DFT results

amorphous Ga2O3, O atom (bonded to 3 Ga; 3.68 Å from the defect) at interstitial H (charge -1; as H on metal; nearest metals Ga at 1.6 Å, Ga at 2.5 Å, Ga at 3.0 Å, Ga at 3.2 Å and Ga at 3.3 Å) / r2SCAN (remark: not checked against measurements; a learned potential made the glass; usually not the lowest form at this charge; includes a lasting rearrangement of the glass; without the cell's charged background, about 0.2 eV higher per unit of positive charge; with the core hole its sign may differ) / O 1s binding energy shift without final-state effects, relative to the O average in the defect-free film 0.20 eV / initial-state contribution to the O 1s binding energy shift, referenced to the same atom with no defect present 0.12 eV